Calculated properties

compound, system, theory, remark, result
reaction Ru(dmbd)(CO)3* → Ru(CO)3* + dmbd* on Al-terminated RuAl(100) precovered with 14.9 Al per nm², "1.61 nm² cell, dmbd: 2,3-dimethylbutadiene", harmonic transition-state theory on optB88-vdW//rev-vdW-DF2, "the same calculation in rev-vdW-DF2 missed its lab check on clean surfaces' barriers; the barrier may be far too high, as the path may not begin at the reactant's lowest pose; the layer is metastable; only an estimate, as no saddle converged; may be too fast, as any rise to the separated fragments isn't counted; further bonds break past the saddle", log10 of the reaction probability per gas-surface collision at 300 °C 0.0
aluminum nitride, "molybdenum at the aluminum position (Mo_{Al}), charge +2, spin 1/2, about Cs symmetry, nucleus: Al with 4 N at 1.85 to 1.95 Å, 3.17 Å from the atom with the most spin, mean of 2 alike", DD-PBE0 on HSE06 geometries, -, ²⁷Al quadrupolar coupling constant 8.40 MHz; atomic spin population (Voronoi partitioning) 0.006 electrons
gallium nitride, "aluminum interstitial (Al_{i}), charge +1, no free-carrier scattering, 1e20 defects/cm³, averaged over directions", r2SCAN + T-matrix and Boltzmann transport, this method missed its lab check on dopants that give free carriers; the defect's scattering is probably a little low, phonon thermal conductivity degradation (T = 300 K) 65 %; Δ(1/κ) at 300 K 7.6 m K/kW
amorphous In-Zn oxide (In:Zn = 1:3), "O atom (neighbours Zn at 1.97 Å (which has 4 O), In at 2.04 Å (4 O), In at 2.10 Å (6 O); 2.36 Å from the defect) at interstitial H (charge -1; as H on metal; nearest metals Zn at 1.6 Å, Zn at 1.7 Å, Zn at 2.0 Å, Zn at 2.6 Å and Zn at 3.4 Å)", r²SCAN, such values missed their lab check; a learned potential made the glass; usually not the lowest form at this charge, electric quadrupole coupling constant C_Q of the O-17 nucleus 4.87 MHz; EFG tensor asymmetry 0.34